DFT results

OsAl in Pm-3m, N_i center, ground-state configuration, N adjacent to 2 Al and 4 Os, N2 gas as the N reservoir by r2SCAN+rVV10 on rescaled r2SCAN geometries (remark: not checked against measurements) → heat of solution without zero-point correction 0.89 eV, solution energy including r2SCAN zero-point energy 0.93 eV
MoSi2 in I4/mmm, Al_i center by PBEsol on r2SCAN geometries (remark: not checked against measurements; may not be converged with the cell's size; it pushes an atom of Si off its site) → E_sol(Al) vs. bulk Al 5.11 eV
Ti2N in P4_2/mnm, C_i center, most stable site, C taken from diamond by r2SCAN+rVV10 on rescaled r2SCAN geometries (remark: not checked against measurements; the lowest interstitial has a host atom off its site, which may take a high barrier to reach; in the undisturbed crystal it would dissolve less, bind to vacancies much more strongly and perhaps move faster) → heat of solution without zero-point correction -0.59 eV
TiN in Fm-3m, Co_i center by RPBE on r2SCAN geometries (remark: not checked against measurements) → E_sol(Co) vs. bulk Co 5.77 eV
Cu in Fm-3m, F bound to a monovacancy, F coordinated by 12 Cu, vacancy formation energy included, F referenced to gas-phase F2 by r2SCAN+rVV10 on rescaled r2SCAN geometries (remark: not checked against measurements; it has a very soft mode at the vacancy, so its vibrations are rough) → solution energy including r2SCAN zero-point energy -0.75 eV
Ti5Si3 in P63/mcm, Cu on Si's site by RPBE on r2SCAN geometries (remark: not checked against measurements) → Cu impurity formation energy, referenced to bulk Cu and bulk Si 2.05 eV
amorphous W2N with one added Na atom, geometry-optimized from the largest cavities, site average by r2SCAN meta-GGA (remark: not checked against measurements; a learned potential made the glass) → incorporation energy with respect to bulk Na 0.70 eV
NiAl in Pm-3m, Si_Al center, chemical potentials bounded by the elemental phases or spontaneous vacancy formation, competing compounds not considered by r2SCAN meta-GGA (remark: not checked against measurements) → heat of solution of bulk silicon at the Ni-rich limit -0.96 eV, heat of solution of bulk silicon at the Al-rich limit 0.10 eV
extra Zn atom in methyl-doped organosilicate glass (SiCOH) at one CH3 to three Si, q = +1, midgap Fermi level, mean over the most stable site in each supercell by r2SCAN+rVV10 on r2SCAN geometries (remark: not checked against measurements; the glass is a bond-switching model) → incorporation energy with respect to bulk Zn 2.33 eV, E_sol (ref. free Zn atom) 0.64 eV
interstitial Cu atom in low-density a-SiO2, net charge 0, mean of per-cell minimum-energy sites by r2SCAN meta-GGA (remark: not checked against measurements; the glass is a bond-switching model) → incorporation energy with respect to bulk Cu 3.54 eV, E_sol (ref. free Cu atom) -0.35 eV
amorphous GeO2 with one added Na atom, q = +1, midgap Fermi level, mean over the most stable site in each supercell by r2SCAN meta-GGA (remark: not checked against measurements; a learned potential made the glass) → incorporation energy with respect to bulk Na -3.38 eV, E_sol (ref. free Na atom) -4.46 eV
organosilicate glass (SiCOH) with one methyl group to three Si (modelled as Si30C10O55H30), one CO molecule, at one cell's lowest site, centred 3.27 Å from the nearest atom of the undisturbed glass, closest contact O to H 2.89 Å by PBE0-D3(BJ) on r2SCAN+rVV10 geometries (remark: not checked against measurements; the glass is a bond-switching model; a lower site may be missing) → ΔE_sol (free gas → dissolved state, negative if exothermic) -0.32 eV
Ta2C in P-3m1, Al_Ta center by optB86b-vdW on r2SCAN geometries (remark: not checked against measurements) → Al impurity formation energy, referenced to bulk Al and bulk Ta 1.75 eV
amorphous La2O3 with one added Cu atom, q = +2, midgap Fermi level, mean over the most stable site in each supercell by r2SCAN+rVV10 on r2SCAN geometries (remark: not checked against measurements; a learned potential made the glass; the glass settled further in some cells) → incorporation energy with respect to bulk Cu 1.38 eV, E_sol (ref. free Cu atom) -2.75 eV
RuTi in Pm-3m, Co_Ru center, chemical potentials bounded by the elemental phases or spontaneous vacancy formation, competing compounds not considered by optB86b-vdW on r2SCAN geometries (remark: not checked against measurements) → heat of solution of bulk cobalt at the Ru-rich limit 0.88 eV, heat of solution of bulk cobalt at the Ti-rich limit -0.65 eV
AuAl2 in Fm-3m, H_i center, lowest-energy site, H referenced to gas-phase H2 by RPBE on rescaled r2SCAN geometries (remark: not checked against measurements) → heat of solution without zero-point correction 1.18 eV, solution energy including r2SCAN zero-point energy 1.23 eV
PtAl2 in Fm-3m, bound C–vacancy pair, with the vacancy on the Al site,, C next to 4 Al and 1 Pt, host Pt displaced off the lattice sites, including the vacancy's formation, C taken from diamond, removed Al referred to the pure element by r2SCAN+rVV10 on rescaled r2SCAN geometries (remark: not checked against measurements) → heat of solution without zero-point correction 4.09 eV
an extra Mg atom in amorphous SiO2, charge +1, Fermi level at mid-gap, mean over cells' lowest sites by r2SCAN meta-GGA (remark: not checked against measurements; a learned potential made the glass) → incorporation energy with respect to bulk Mg 0.40 eV, E_sol (ref. free Mg atom) -1.31 eV
Pd in Fm-3m, C_i center, lowest-energy site, C coordinated by 6 Pd, C from CH4 with H2 released by r2SCAN meta-GGA (remark: this method missed its lab check on heats of solution; run without spin, though r2SCAN would give the crystal moments) → heat of solution without zero-point correction 1.73 eV, dissolution energy including zero-point vibrational energy 1.16 eV
CuAl2 in I4/mcm, bound I–vacancy pair, with the vacancy on the Al site,, 4 Cu and 11 Al around I, counting Al vacancy formation relative to pure Al, I supplied by HI with loss of H2 by r2SCAN+rVV10 on rescaled r2SCAN geometries (remark: not checked against measurements) → heat of solution without zero-point correction 2.61 eV, solution energy including r2SCAN zero-point energy 2.63 eV
V2AlC in P63/mmc, H trapped at a vacancy of V, H next to 3 V, one Al atom moved from its own site to a site of V, including the vacancy's formation, H taken from H2 gas, removed V referred to the pure element by RPBE on rescaled r2SCAN geometries (remark: not checked against measurements) → heat of solution without zero-point correction 3.32 eV, solution energy including r2SCAN zero-point energy 3.39 eV
TaN in P-6m2, Mo_Ta center by r2SCAN meta-GGA (remark: not checked against measurements) → Mo impurity formation energy, referenced to bulk Mo and bulk Ta 1.52 eV
NiSi in Pnma, Ag_Ni center, chemical potentials bounded by the elemental phases or spontaneous vacancy formation, competing compounds not considered by RPBE on r2SCAN geometries (remark: not checked against measurements) → heat of solution of bulk silver at the Ni-rich limit 2.43 eV, heat of solution of bulk silver at the Si-rich limit 1.50 eV
Mo2N in I4_1/amd, Si_N center, chemical potentials bounded by the elemental phases or spontaneous vacancy formation, competing compounds not considered by r2SCAN meta-GGA (remark: not checked against measurements; the host's order may not be its lowest; the perfect host can distort, which makes this less sure) → heat of solution of bulk silicon at the Mo-rich limit 3.75 eV, heat of solution of bulk silicon at the N-rich limit 3.79 eV